Simulation summary

Formula	Symmetry	Theory	Density of states within about 0.2 eV of the Fermi level [states/eV per atom]	Spin polarisation near the Fermi level [%]	Largest spin moment on one atom [μB]	Energy relative to the Pmmn structure [meV/atom]
cubic Cu3Mo	Pm-3n, no. 223	r2SCAN	0.282	60.36	2.256	154.4